1. PbCu2O2 (C2/c, No. 15): r²SCAN mass density 8.09 g/cm^3, signed distance to the hull of all other phases (positive above) 11 meV/atom, cohesion energy 4.05 eV/atom
2. LuSbO4 (P2/c): r2SCAN+rVV10 average volume per atom 12.2 A^3/atom